Mg3TaRh4 (space group R-3m) by DFT-PBEsol → room-temperature resistivity 9.7 μΩ·cm
LaNi2In (space group R-3m, #166) by DFT-r2SCAN → room-temperature resistivity 28.6 μΩ·cm
hcp Mg, uniaxial strain ∥ [11-20]: -3.6% by DFT-r2SCAN → room-temperature resistivity 4.0 μΩ·cm [experiment: unstrained Mg (hexagonal, P63/mmc): resistivity = 4.45 μΩ cm (298 K)]
WMo3N4 (space group P-3m1, #164) by DFT-r2SCAN → room-temperature resistivity 17.8 μΩ·cm